Simulation summary

| Formula | Symmetry | Case | Method | Result |
|---|---|---|---|---|
| ordered Mg0.5Zn0.5O | Cmmm | (001)-plane biaxial strain: +1.6% | PBE+D3 | energy relative to the unstrained cell 2.311 meV/atom; mean in-plane stress, positive in tension 1.802 GPa |
| Pd4Ni3 | R-3m | (0001)-plane biaxial strain: +3% | MACE-MPA-0 (machine-learned potential) | energy relative to the unstrained cell 20.14 meV/atom; mean in-plane stress, positive in tension 7.123 GPa |
| SiCO4 | P21 | (010)-plane biaxial strain: +1.6% | GGA-PBEsol | energy relative to the unstrained cell 2.756 meV/atom; mean in-plane stress, positive in tension 2.514 GPa |
| ordered W0.5Mo0.5O3 | P21/m | uniaxial strain ∥ [001]: +3% | GGA-PBE | energy relative to the unstrained cell 4.299 meV/atom; uniaxial stress, positive in tension 3.263 GPa |
| CuAu-ordered Ga0.5Al0.5N | - | uniaxial strain ∥ [001]: +3% | GGA-PBE | energy relative to the unstrained cell 5.453 meV/atom; uniaxial stress, positive in tension 5.483 GPa |
| SiSn | P3m1 | +1% biaxial strain in the (11-20) plane | GFN1-xTB (tight binding) | energy relative to the unstrained cell 1.669 meV/atom; mean in-plane stress, positive in tension 0.951 GPa |
| Cd3S2Te | C2/m | +2.25% shear strain between [010] and [100] | MACE-MPA-0 (machine-learned potential) | energy relative to the unstrained cell 0.526 meV/atom; shear stress 0.419 GPa |
| Mg3Cd2Zn3O8 | P3m1 | uniaxial strain ∥ [1-100]: +3% | MACE-MPA-0 (machine-learned potential) | energy relative to the unstrained cell 3.584 meV/atom; uniaxial stress, positive in tension 2.934 GPa |
| Hf2Zr4CB5 | P3m1 | uniaxial strain ∥ [0001]: -2% | PET-OMat-S (machine-learned potential) | energy relative to the unstrained cell 2.204 meV/atom; uniaxial stress, positive in tension -2.456 GPa |
| ordered Al0.75Ga0.25N | Pm-3m | (001)-plane biaxial strain: +0.75% | LAK | energy relative to the unstrained cell 1.048 meV/atom; mean in-plane stress, positive in tension 3.345 GPa |
| ordered Hg0.5Zn0.5Te | R3m | (11-20)-plane biaxial strain: +1.2% | GGA-PBE | energy relative to the unstrained cell 1.909 meV/atom; mean in-plane stress, positive in tension 0.811 GPa |
| LaYAl2O6 | Imm2 | uniaxial strain ∥ [001]: -4.5% | GGA-PBEsol | energy relative to the unstrained cell 24.25 meV/atom; uniaxial stress, positive in tension -16.36 GPa |